formula & symmetry & method & formation energy per atom [eV per atom] \\
\hline
ScMg5Au4 & R-3m & r2SCAN meta-GGA & -0.6 \\
Mn2PCl & P-6m2, #187 & r2SCAN+rVV10 & -0.8 \\